Calculated properties

When YMg3 (Pm-3m, No. 221) is calculated with r2SCAN, the net magnetic moment is 0.0 μB/atom. We ran r2SCAN+U+rVV10 on CsTlCoBr4 (P21/m) and found that its net magnetic moment is 0.0 μB/atom. We ran r2SCAN on Ni2RuRh (Cm, No. 8) and found that its net magnetic moment is 0.0 μB/atom. We ran r2SCAN+rVV10 on Hg3NpSe2Cl6 (C2/m, No. 12) and found that its net magnetic moment is 0.2 μB/atom. We ran r2SCAN on VIr4Ga3 (I4/mmm, No. 139) and found that its net magnetic moment is 0.0 μB/atom. We ran r2SCAN on BaRuO4Br (C2/m, No. 12) and found that its net magnetic moment is 0.0 μB/atom. When Rb3CaV2O8 (C2/m, No. 12) is calculated with r2SCAN, the net magnetic moment is 0.0 μB/atom. We ran r2SCAN on Zr2MnGa (P4/mmm, No. 123) and found that its net magnetic moment is 0.0 μB/atom.